O3-CoNaO$_{2}$ by r2SCAN+U -> bulk modulus B$_{0}$ 159 GPa
Ag$_{3}$Cs$_{2}$Rb (P$\bar{3}$m1, trigonal) by r²SCAN -> E$_{form}$ 0.18 eV/atom
Co$_{2}$F$_{6}$Tl (Imma, orthorhombic) by r2SCAN+U -> V/N 15.1 Å³ per atom
Co$_{2}$O$_{3}$ (C2/m, monoclinic) by r2SCAN+U+rVV10 -> maximum magnetic moment on an individual atom 2.71 Bohr magnetons, magnetic polarization J 0.00 T, min(E$_{non}$-FM) − E$_{FM}$ -135 meV per magnetic atom